First-principles data

Task: estimate the DFT (r2SCAN) result for a (001)-oriented surface of ZnLa₂O₂ (I4/mmm, No. 139).
Answer: work function 3.34 eV

Task: estimate the DFT (r2SCAN) result for a (110)-oriented surface of CdCoTb₄ (F4̄3m, No. 216) (no spin).
Answer: work function 3.25 eV